When Ca1 Co1 Ga4 Ni2 (R-3m) is calculated with MS-B86bl (remark: doubtful: it includes the strain energy of another functional's geometry), the enthalpy of formation is -0.40 eV per atom. We ran PBEsol on Pd1 Se5 (C2/m) and found that its enthalpy of formation is -0.13 eV per atom.